Calculated properties

[DFT-PBE] zinc-blende Si0.5Ge0.5: volume = 22.1 Å³ per atom
[DFT-PBEsol] NbScLi2Na2N4 (Pm, No. 6): volume = 11.7 Å³ per atom